crystal & case & theory & remark & stable charge state in the p-type limit (EF at the top of the 4H-SiC valence band) [e] & stable charge q for a Fermi energy at the 4H-SiC conduction-band edge [e] \\
\hline
carbon at an interstitial site near the interface of nitrided SiO2 with the polar basal faces of 4H-SiC & 5.6 Å into the amorphous SiO2 from interface 2, the C face, (000-1), of 4H-SiC against nitrided SiO2, bonded to 2 O + 1 Si at charge +2, bonded to 1 O + 2 Si at charge -2 & TASK & one site in one model; shallow levels aren't counted; includes a wider rearrangement of the stack; its rebonding leaves an atom further out short of a bond; involves a charge that breaks a bond of the interface's own; the defect moves or rebonds away from this site & 2 & -1 \\